Computed values

Formula, Space group, Case, Method, Remark, Rigid ΔW_sep per Ta atom (doped minus pure crystal) [eV], Maximum traction under rigid separation (estimated at the r2SCAN peak-traction opening) [GPa], "Estimated change in peak cohesive stress (σ_max − σ_max,pure)/σ_max,pure at the r2SCAN peak-traction opening [%]"
ruthenium, P63/mmc, "cleavage fracture on a (0001) plane decorated with Ta_Ru substitutional defects, 5.26 Ta per nm² or 1 per 3 primitive cells of the plane, neutral cell, cut between atomic planes 2.13 Å apart", RPBE on rescaled r²SCAN geometries, not checked against measurements, -0.14, 33.6, -3.7